Q: What does RPBE//rev-vdW-DF2 give for the reaction SiHCl3* → SiHCl2* + Cl* on Si-terminated PtSi(011) (axes b < a < c) precovered with 3.8 CH3 per nm² (1.58 nm² cell) (remark: the saddle is mainly another motion than the bond's breaking)?
A: The reverse activation barrier from the separately adsorbed products is 1.98 eV and the energy of the transition state relative to the gas-phase reactant is 1.01 eV.

Task: estimate the optB88-vdW//rev-vdW-DF2 result for the reaction SiH4* → SiH3* + H* on Co/Si-terminated CoSi(100) precovered with 1.3 iPr-amd per nm² (1.56 nm² cell, iPr-amd: N,N'-diisopropylacetamidinate) (remark: the same calculation in rev-vdW-DF2 missed its lab check on clean surfaces' barriers; the saddle has no imaginary mode on a rigid slab; the saddle is mainly another motion than the bond's breaking).
Answer: reverse activation barrier from the separately adsorbed products 0.41 eV and energy of the transition state relative to the gas-phase reactant -1.01 eV

Task: estimate the rev-vdW-DF2 result for SiH<sub>2</sub>Cl<sub>2</sub>* dissociation into SiHCl<sub>2</sub>* and H* on the Si-terminated (112) surface of tetragonal WSi<sub>2</sub> with 14.5 preadsorbed O atoms per nm² (slab cell with a surface area of 1.24 nm²) (remark: this method missed its lab check on clean surfaces' barriers; the surface itself rearranges; the layer rearranges into a higher form than its reference, and a lower one may exist; an adsorbed state may be short-lived; the layer rearranges into a lower form than its reference; the layer has a lower arrangement that the search missed; the barrier may be too high, as the path starts above the reactants' lowest state; may include a further rebuilding of the surface).
Answer: reverse activation barrier from the separately adsorbed products 2.10 eV

Q: What does optB88-vdW//rev-vdW-DF2 give for the reaction HCOOH* → HCO* + OH* on Mo(110) precovered with 7.1 CO per nm² (1.12 nm² cell) (remark: the same calculation in rev-vdW-DF2 missed its lab check on clean surfaces' barriers; the layer rearranges into a higher form than its reference, and a lower one may exist)?
A: The reverse activation barrier from the separately adsorbed products is 1.59 eV.

Q: What does RPBE//rev-vdW-DF2 give for Ir(CH<sub>2</sub>CCH<sub>2</sub>)(CO)<sub>3</sub>* → Ir(CO)<sub>3</sub>* + CH<sub>2</sub>CCH<sub>2</sub>* on CH<sub>3</sub>C-precovered Ir(111) (6.2 CH<sub>3</sub>C/nm²) (slab cell with a surface area of 1.61 nm²)?
A: The reverse activation barrier from the separately adsorbed products is 1.09 eV.

Q: What does optB88-vdW//rev-vdW-DF2 give for H abstraction from HCOOH* to give HCOO* and H* on Ru(10-15) bearing 1.8 PhEt per nm² (1.69 nm² cell, PhEt: ethylbenzene) (remark: the same calculation in rev-vdW-DF2 missed its lab check on clean surfaces' barriers)?
A: The reverse activation barrier from the separately adsorbed products is 2.16 eV.